Within GGA-PBE, neutral V<sub>Al</sub> (site 1 of 2) in Al<sub>3</sub>Sn (I4/mmm, no. 139) (32-atom cell, Al-rich growth conditions) (remark: doubtful: it includes the strain energy of another functional's geometry) is found to have a ΔE<sub>f</sub> of -0.39 eV.
Within rev-vdW-DF2, neutral V<sub>Se</sub> (site 1 of 2) in TiSnS<sub>2</sub>Se<sub>2</sub> (P3m1, no. 156) (24-atom supercell, referenced to the pure elements) (remark: doubtful: it includes the strain energy of another functional's geometry) is found to have a ΔE<sub>f</sub> of 2.72 eV.
Within PBEsol+D3, a neutral Ga vacancy in GaBP2 (R3m) (28-atom cell, from the pure elements) (remark: doubtful: it includes the strain energy of another functional's geometry) is found to have a ΔE<sub>f</sub> of 1.56 eV.
Within PBE+D3(BJ), neutral V<sub>Ta</sub> (site 3 of 3) in Ta<sub>3</sub>NbS<sub>8</sub> (Pmm2, no. 25) (24-atom supercell, referenced to the pure elements) is found to have a ΔE<sub>f</sub> of 5.68 eV.
Within r²SCAN, a neutral As vacancy in Al2AsP (P-4m2) (32-atom cell, from the pure elements) (remark: doubtful: it includes the strain energy of another functional's geometry) is found to have a ΔE<sub>f</sub> of 4.57 eV.
Neutral Nb<sub>V</sub> in VNbC<sub>2</sub> (P-6m2, no. 187) (36-atom supercell, referenced to the pure elements) was studied in PET-OMat-S (machine-learned potential), where its ΔE<sub>f</sub> equals 0.19 eV.
Neutral Sc<sub>In</sub> in ScInN<sub>2</sub> (R-3m, no. 166) (32-atom supercell, referenced to the pure elements) was studied in r²SCAN, where its ΔE<sub>f</sub> equals -4.33 eV.
A neutral C interstitial in HfSiC2 (R3m) (under +2.25% of biaxial strain in the (0001) plane (on the ordered crystal's own axes), 28-atom cell, from the pure elements) was studied in LDA (remark: doubtful: it includes the strain energy of another functional's geometry), where its ΔE<sub>f</sub> equals 1.53 eV.